compound; symmetry; system; functional; work function [eV]
Pd2Zn5; -; (100) film, about 13 Å thick, with Hg for the outermost Zn; GAM; 4.2
Rh3Sn; P63/mmc; (10-10) slab, film 14.5 angstroms in thickness; HSE06; 4.7